Calculated properties

r²SCAN+rVV10 predicts that a vacuum-separated HfO2 (110) slab containing 16 cation planes and constructed from the non-centrosymmetric orthorhombic structure (space group Pca2_1) (c as the polar axis, unpassivated) (remark: not checked against measurements) has an interlayer spacing between cation layers 1 and 2 (numbered from the surface, averaged over both faces) of 1.300 Å, an interlayer spacing between cation layers 2 and 3 (numbered from the surface, averaged over both faces) of 2.199 Å, an interlayer spacing between cation layers 3 and 4 (numbered from the surface, averaged over both faces) of 1.498 Å, an interlayer spacing between cation layers 4 and 5 (numbered from the surface, averaged over both faces) of 2.079 Å, an interlayer spacing between cation layers 5 and 6 (numbered from the surface, averaged over both faces) of 1.553 Å and an interlayer spacing between cation layers 6 and 7 (numbered from the surface, averaged over both faces) of 2.052 Å. r²SCAN+rVV10 predicts that a free-standing (10-10) film of 6 cation layers cut from wurtzite (P63mc) GaN (2×1 cell, with 3 HF taken up on each face per 33 Å² cell) (remark: not checked against measurements) has an interlayer spacing between cation layers 1 and 2 (numbered from the surface, averaged over both faces) of 2.752 Å, an interlayer spacing between cation layers 2 and 3 (numbered from the surface, averaged over both faces) of 2.754 Å and an interlayer spacing between cation layers 3 and 4 (numbered from the surface, averaged over both faces) of 2.755 Å. r²SCAN+rVV10 predicts that a vacuum-separated ZrO2 (001) slab containing 6 cation planes and constructed from the non-centrosymmetric orthorhombic structure (space group Pca2_1) (bulk polarization along c, both surfaces with 1 NH3 adsorbed apiece per 27 Å² cell, surface polarity assigned as cleaved) (remark: not checked against measurements; the film left that phase as it relaxed, and what it became depends on the search) has an interlayer spacing between cation layers 1 and 2 (numbered from the positively polarized surface) of 2.286 Å, an interlayer spacing between cation layers 2 and 3 (numbered from the positively polarized surface) of 2.849 Å, an interlayer spacing between cation layers 3 and 4 (numbered from the positively polarized surface) of 2.314 Å, an interlayer spacing between cation layers 4 and 5 (numbered from the positively polarized surface) of 2.849 Å and an interlayer spacing between cation layers 5 and 6 (numbered from the positively polarized surface) of 2.286 Å. r²SCAN+rVV10 predicts that an isolated slab with 4 metal-atom layers built from bulk P42/nmc Hf0.5Zr0.5O2 in the (001) orientation (alternating Hf/Zr planes, 2 F substituting for each of 2 O per 26 Å² per side, indexed to a 3.6 × 3.6 × 5.2 Å cell) (remark: not checked against measurements; the film left that phase as it relaxed, and what it became depends on the search) has an interlayer spacing between cation layers 1 and 2 (numbered from the surface, averaged over both faces) of 2.562 Å and an interlayer spacing between cation layers 2 and 3 (numbered from the surface, averaged over both faces) of 2.534 Å.